NbWMo6 (Pmmm), 1 + 1 superlattice by optB88-vdW => volume 16.2 Å³/atom
Mo2Co3Pt3 (P-4m2) by EAM (force field) => shear modulus (Hill average) 54.50 GPa, Young's modulus (Hill average) 150.4 GPa, elastic constant C11 244.5 GPa, elastic constant C12 195.6 GPa, elastic constant C13 194.5 GPa, elastic constant C33 226.5 GPa